First-principles data

the (100) Cu3Au-type VIr3 surface (terminated by 2 Ir, with VIr beneath) was studied in r2SCAN meta-GGA, where its work function equals 5.09 eV.
The (110) surface of rhodium bismuth sulfide (Rh7Bi4S4) (space group C2/m, monoclinic) (Rh-terminated, with 2 S beneath) was studied in r2SCAN meta-GGA, where its work function equals 4.71 eV.
Within r2SCAN meta-GGA, the (10-11) surface of CaZn5 (space group P6/mmm) (ending in CaZn2 over Zn) is found to have a work function of 3.43 eV.
Within r2SCAN meta-GGA, the (01-12) surface of BaIr2Cu (space group R3m) (ending in BaIr over Ir) is found to have a work function of 2.84 eV.
the (101) α-zinc diphosphide surface (space group P4_32_12, tetragonal) (ZnP-terminated, with P beneath) was studied in r2SCAN meta-GGA, where its work function equals 5.19 eV.
Within r2SCAN meta-GGA, the (0001) surface of zirconium oxide (Zr6O) (space group P-31m, trigonal) (terminated by half a layer of O, with 3 Zr beneath) is found to have a work function of 4.02 eV.
Within r2SCAN meta-GGA, the (0001) surface of barium iridium oxide (BaIr2O6) (space group P-31m, trigonal) (terminated by half a layer of Ba, with 3 O beneath) is found to have a work function of 2.81 eV.
the (0001) HgGaSbTe surface (space group R3m, rhombohedral) (terminated by half a layer of Hg, with Te beneath) was studied in r2SCAN+rVV10, where its work function equals 4.85 eV.